Computed values

formula; symmetry; case; observed; theory; remark; computed smallest direct gap [eV]
orthorhombic CsRbTe2; Pmc2_1; biaxially strained by +1% in the (001) plane; -; HSE06; -; 1.892
YInSe3; Pnma; -; -; DD-r2SCANH; -; 1.900
AlN; -; applied [0001]–[11-20] shear of +1.12%; unstrained AlN (2H, P63mc): band gap = 6.2 eV (direct); HSE06; -; 5.609
monoclinic Ba2SrCaTe4; P2/m; -; -; WC; -; 1.346
trigonal ScGaAlN3; P3m1; -; -; DSH; -; 3.605
tetragonal ScTaO4; I-4m2; -; -; PBEsol; -; 3.015
orthorhombic Ga2S3; Imm2; biaxially strained by -0.5% in the (001) plane; unstrained Ga2S3 (Cc): band gap = 3.2 eV; HSE06; -; 2.781
orthorhombic Cu2SnTe3; Imm2; (010) biaxial strain, ε_∥ = +3%, ε_⊥ = 0; -; HSE06; doubtful; 0.204